Calculated properties

compound  symmetry  case  method  result
ordered Mg0.5Zn0.5S0.75Se0.25  Cmm2  -  MACE-MPA-0 (machine-learned potential)  bulk modulus 60 GPa
CdBiAsO5  P-1  +3% biaxial strain in the (001) plane  r2SCAN  calculated band gap 3.6 eV
Ni2Ge  P4/nmm  -  r2SCAN  density 8.692 g/cm³; mean distance to the nearest neighbour 2.318 Å; lattice constant a 3.490 Å; lattice constant c 5.962 Å; shortest distance from Ni to another atom 2.298 Å
Cs4Mg2Cd2BiSb3  Fmm2  P = 1.5 GPa  PBE0  calculated band gap 1.3 eV